First-principles data

## Cs<sub>2</sub>KZrOBr<sub>5</sub> in I4mm, no. 107
SevenNet-l3i5 (machine-learned potential) results
remark: without LO-TO splitting
top optical phonon: 838 cm-1